DFT results

Compound, Case, Functional, Remark, IAO atomic charge of nitrogen in the electronic ground state [e]
Al0.25Ga0.75N/SiO2 heterostructure formed on the polar surfaces of Al0.25Ga0.75N, N atom (bonded to 1 Al at 1.83 Å and 3 Ga at 1.96 to 2.06 Å; 2.8 Å from the defect's centre; 1.2 Å into the Al0.25Ga0.75N from the interface at the metal face (0001) of Al0.25Ga0.75N) at a Ga dangling bond (backed by three N) with added F (charge 0; 0.2 Å into the Al0.25Ga0.75N from the interface at the metal face (0001) of Al0.25Ga0.75N) in a stack, HSE06 hybrid DFT, one small model of the interface, -0.91